{"formula": "A15 V3Au", "case": "biaxial ε_∥ = +0.8%, (110) plane", "xc": "DFT (r2SCAN)", "ρ_calc [g cm⁻³]": 10.16, "mean distance to the closest neighbouring atom [angstrom]": 2.489, "minimum first-shell distance around V [angstrom]": 2.409, "d_max from V to its first coordination shell [angstrom]": 2.990, "relative change in the (110) interplanar spacing [%]": -0.799}
{"formula": "Nb3CrC4", "sg": "Pm-3m", "case": "+1% biaxial strain in the (001) plane", "xc": "DFT (r2SCAN)", "ρ_calc [g cm⁻³]": 7.117, "mean distance to the closest neighbouring atom [angstrom]": 2.207, "minimum first-shell distance around Nb [angstrom]": 2.207, "d_max from Nb to its first coordination shell [angstrom]": 2.237, "relative change in the (001) interplanar spacing [%]": -0.331}
{"formula": "Zr3Hf2NbN6", "sg": "P3m1", "xc": "DFT (r2SCAN)", "ρ_calc [g cm⁻³]": 9.566, "mean distance to the closest neighbouring atom [angstrom]": 2.253, "a [angstrom]": 3.204, "length of lattice vector c [angstrom]": 15.76, "average of the 6 shortest interatomic distances from the Hf site [angstrom]": 2.238}
{"formula": "Ge2F2IBr", "sg": "Cc", "xc": "r2SCAN+rVV10", "ρ_calc [g cm⁻³]": 4.526, "mean distance to the closest neighbouring atom [angstrom]": 2.143, "a [angstrom]": 7.912, "unit cell dimension b [angstrom]": 16.92, "length of lattice vector c [angstrom]": 5.790, "β angle of the conventional unit cell [degrees]": 132.4}
{"formula": "Pt2Co5NiGe4", "sg": "Fmm2", "xc": "DFT-PBEsol", "ρ_calc [g cm⁻³]": 11.24, "mean distance to the closest neighbouring atom [angstrom]": 2.350, "a [angstrom]": 7.140, "unit cell dimension b [angstrom]": 7.147, "length of lattice vector c [angstrom]": 11.97, "mean separation ⟨d⟩ between nickel and its 9 closest neighbors [angstrom]": 2.466}
{"formula": "ordered Zn1.5Cd0.5OS", "sg": "C2", "xc": "hybrid DFT (HSE06)", "ρ_calc [g cm⁻³]": 5.082, "mean distance to the closest neighbouring atom [angstrom]": 2.106, "a [angstrom]": 11.15, "unit cell dimension b [angstrom]": 5.087, "length of lattice vector c [angstrom]": 5.164, "β angle of the conventional unit cell [degrees]": 115.5}
{"formula": "AgLaZnIn2", "sg": "I-4m2", "xc": "DFT (r2SCAN)", "ρ_calc [g cm⁻³]": 7.508, "mean distance to the closest neighbouring atom [angstrom]": 2.881, "a [angstrom]": 4.595, "length of lattice vector c [angstrom]": 11.35, "average of the 4 shortest interatomic distances from the Ag site [angstrom]": 2.718}
{"formula": "BaNiIn", "sg": "P63/mmc", "xc": "DFT (r2SCAN)", "ρ_calc [g cm⁻³]": 5.961, "mean distance to the closest neighbouring atom [angstrom]": 2.926, "a [angstrom]": 4.497, "length of lattice vector c [angstrom]": 9.889, "average of the 3 shortest interatomic distances from the In site [angstrom]": 2.596}
{"formula": "VRuNi", "sg": "P-6m2", "xc": "DFT (r2SCAN)", "ρ_calc [g cm⁻³]": 9.398, "mean distance to the closest neighbouring atom [angstrom]": 2.429, "a [angstrom]": 4.152, "length of lattice vector c [angstrom]": 2.494, "average of the 14 shortest interatomic distances from the Ru site [angstrom]": 2.672}
{"formula": "Fe6SbSi", "sg": "P4/mmm", "xc": "DFT-PBEsol", "ρ_calc [g cm⁻³]": 8.648, "mean distance to the closest neighbouring atom [angstrom]": 2.444, "a [angstrom]": 3.964, "length of lattice vector c [angstrom]": 5.924, "average of the 14 shortest interatomic distances from the Sb site [angstrom]": 2.675}
{"formula": "CuMgZnAlS4", "sg": "I-4", "xc": "DFT (r2SCAN)", "ρ_calc [g cm⁻³]": 3.249, "mean distance to the closest neighbouring atom [angstrom]": 2.303, "a [angstrom]": 5.416, "length of lattice vector c [angstrom]": 10.75, "mean separation ⟨d⟩ between zinc and its 4 closest neighbors [angstrom]": 2.335, "mean separation ⟨d⟩ between magnesium and its 4 closest neighbors [angstrom]": 2.431}
{"formula": "SrLaAuGa", "sg": "F-43m", "xc": "DFT (r2SCAN)", "ρ_calc [g cm⁻³]": 7.451, "mean distance to the closest neighbouring atom [angstrom]": 3.293, "a [angstrom]": 7.604, "average of the 8 shortest interatomic distances from the Sr site [angstrom]": 3.293}
{"formula": "Cs2TaOCl5", "sg": "I4mm", "xc": "DFT (r2SCAN)", "ρ_calc [g cm⁻³]": 3.881, "mean distance to the closest neighbouring atom [angstrom]": 2.544, "a [angstrom]": 7.105, "length of lattice vector c [angstrom]": 10.85, "mean distance between the Ta site and its first-shell neighbors [angstrom]": 1.739}
{"formula": "LaIrGa3", "sg": "I4mm", "xc": "DFT (r2SCAN)", "ρ_calc [g cm⁻³]": 9.019, "mean distance to the closest neighbouring atom [angstrom]": 2.619, "a [angstrom]": 4.341, "length of lattice vector c [angstrom]": 10.56, "average of the 5 shortest interatomic distances from the Ir site [angstrom]": 2.484}
{"formula": "CsAuH2", "sg": "R-3m", "xc": "hybrid DFT (HSE06)", "ρ_calc [g cm⁻³]": 4.553, "mean distance to the closest neighbouring atom [angstrom]": 2.018, "a [angstrom]": 5.190, "length of lattice vector c [angstrom]": 15.57, "average of the 6 shortest interatomic distances from the Cs site [angstrom]": 3.144}
{"formula": "NaCdPTe4", "sg": "I-4", "xc": "DFT (r2SCAN)", "ρ_calc [g cm⁻³]": 4.208, "mean distance to the closest neighbouring atom [angstrom]": 2.607, "a [angstrom]": 7.226, "length of lattice vector c [angstrom]": 10.23, "mean distance between the Te site and its first-shell neighbors [angstrom]": 2.468}